Computed values

We ran rev-vdW-DF2 with spin-orbit coupling on a HfSSe/GaSe van der Waals bilayer in AbbA BaC stacking, upper HfSSe layer with Se facing GaSe, S facing vacuum and Hf in between (atomic planes listed from the bottom, A/B/C for anions, layers strained to share one in-plane unit cell) (remark: not checked against measurements) and found that its valence band maximum with respect to the top-side vacuum level, at 0.14 of the Γ→K distance is -5.857 eV, its wavefunction weight on layer 1 from the bottom at the valence band edge Ev is 80 %, its wavefunction weight on layer 2 from the bottom at the valence band edge Ev is 20 %, its conduction band minimum at M relative to the top vacuum level is -5.138 eV, its proportion of the conduction-band-edge state localised in layer 1 from the bottom is 1 % and its proportion of the conduction-band-edge state localised in layer 2 from the bottom is 99 %.
We ran rev-vdW-DF2 on a heterobilayer of antiparallel GaSe-type AlSe stacked on HfSe2 in the AbC BaaB configuration (atomic planes listed from the bottom, A/B/C for anions, layers strained to share one in-plane unit cell) (remark: not checked against measurements) and found that its valence-band maximum (VBM) vs. vacuum above the slab is -5.695 eV and its EC − E_vac,top is -5.174 eV.
We ran HSE06 on r2SCAN+rVV10 geometries on a 5-layer stack of H-MoTe2 in AbA BcB AbA BcB CaC stacking (anion positions in capital letters, lowest atomic plane first) (remark: not checked against measurements) and found that its vacuum-aligned VBM at Γ (upper-side vacuum) is -5.204 eV, its wavefunction weight on layer 1 from the bottom at the valence band edge Ev is 3 %, its wavefunction weight on layer 2 from the bottom at the valence band edge Ev is 16 %, its wavefunction weight on layer 3 from the bottom at the valence band edge Ev is 29 %, its wavefunction weight on layer 4 from the bottom at the valence band edge Ev is 38 % and its wavefunction weight on layer 5 from the bottom at the valence band edge Ev is 14 %.
We ran HSE06 on r2SCAN+rVV10 geometries on a parallel bilayer of CdI2-type ZnI2 in AbC AbC stacking (sites lettered from the bottom, anions in capitals) (remark: not checked against measurements) and found that its VBM with respect to the top-side vacuum level (at 0.22 of the way from Γ to M) is -6.657 eV, its wavefunction weight on layer 1 from the bottom at the valence band edge Ev is 50 %, its wavefunction weight on layer 2 from the bottom at the valence band edge Ev is 50 %, its conduction band minimum at M relative to the top vacuum level is -3.747 eV, its proportion of the conduction-band-edge state localised in layer 1 from the bottom is 50 % and its proportion of the conduction-band-edge state localised in layer 2 from the bottom is 50 %.
When a bilayer of HfSSe (S-Hf-Se from the bottom) in AbC BaC stacking (anion positions in capital letters, lowest atomic plane first) is calculated with DFT (LDA) (remark: not checked against measurements), the valence-band maximum (VBM) vs. vacuum above the slab is -5.822 eV and the EC − E_vac,top is -5.431 eV.
We ran r2SCAN+rVV10 on a monolayer of SnS2 atop a polar In2Te3 monolayer isostructural with α-In2Se3 (2×2 overlayer on a (√3×√3)R30° polar substrate strained to fit, tetrahedral side up, substrate P↑ (toward SnS2)) (remark: not checked against measurements; rough, as the gap is nearly or fully closed) and found that its valence band maximum relative to the vacuum above (at 0.40 of the way from Γ to K in the supercell's folded zone) is -5.180 eV, its wavefunction weight on layer 1 from the bottom at the valence band edge Ev is 100 %, its wavefunction weight on layer 2 from the bottom at the valence band edge Ev is 0.00 %, its CBM at Γ of the folded supercell Brillouin zone, referenced to the top vacuum level is -5.234 eV, its proportion of the conduction-band-edge state localised in layer 1 from the bottom is 1 % and its proportion of the conduction-band-edge state localised in layer 2 from the bottom is 99 %.
We ran HSE06 on r2SCAN+rVV10 geometries on the CdCl2 (top)/SnSe2 (bottom) bilayer with antiparallel alignment and AbC BaC stacking (atomic planes listed from the bottom, A/B/C for anions, layers strained to share one in-plane unit cell) (remark: not checked against measurements) and found that its VBM with respect to the top-side vacuum level (at 0.25 of the way from Γ to M) is -6.474 eV, its wavefunction weight on layer 1 from the bottom at the valence band edge Ev is 100 %, its wavefunction weight on layer 2 from the bottom at the valence band edge Ev is 0.00 %, its conduction band minimum at M relative to the top vacuum level is -5.010 eV, its proportion of the conduction-band-edge state localised in layer 1 from the bottom is 99 % and its proportion of the conduction-band-edge state localised in layer 2 from the bottom is 1 %.
When a bilayer of α-In2Se3-type Al2Se3 (fourfold side up) on α-In2Se3-type Al2Se3 (fourfold side down) in AbBcA BaCcB stacking (sites lettered from the bottom, anions in capitals) is calculated with rev-vdW-DF2 with spin-orbit coupling (remark: not checked against measurements), the vacuum-aligned VBM at Γ (upper-side vacuum) is -4.792 eV, the wavefunction weight on layer 1 from the bottom at the valence band edge Ev is 62 %, the wavefunction weight on layer 2 from the bottom at the valence band edge Ev is 38 %, the conduction band minimum at M relative to the top vacuum level is -3.264 eV, the proportion of the conduction-band-edge state localised in layer 1 from the bottom is 26 % and the proportion of the conduction-band-edge state localised in layer 2 from the bottom is 74 %.
When an antiparallel bilayer of MgCl2 on PtS2 in AbC AcB stacking (sites lettered from the bottom, anions in capitals, strained to a common lattice) is calculated with rev-vdW-DF2 (remark: not checked against measurements), the valence-band maximum (VBM) vs. vacuum above the slab is -6.333 eV and the EC − E_vac,top is -4.617 eV.